Calculated properties

With r²SCAN+rVV10, we obtain for KAm2Cl6 in P-31m a volume per atom of 32.2 Å3/atom.